At the PBEsol on HSE06 geometries level, N on C's site next to interstitial O in 4H-SiC [P63mc] (4H polytype, charge 0, spin 1/2, on the quasi-cubic site of C, about Cs symmetry, nucleus: C with 4 Si at 1.88 to 1.91 Å, 3.51 Å from the atom with the most spin, mean of 2 alike) (remark: this charge is never the stable one) shows a carbon-13 contact hyperfine coupling of 22.4 MHz, a dipolar ¹³C hyperfine coupling constant T (A∥ = a_iso + 2T) of 0.22 MHz and a site spin magnetisation (Voronoi-cell integration) of 0.005 electrons.